At the HSE level, Zr3PdHg4 intermetallic in I4/mmm shows a computed band-gap energy of 0.00 eV.